First-principles data

PBE run on Hg8S4Te3Se (#156) finished: formation enthalpy = -0.11 eV/atom
MACE-MPA-0 (machine-learned potential) run on Y2HfTiO7 (#12), C2/m chemical order, 0% hetero-pairs finished: formation enthalpy = -3.58 eV/atom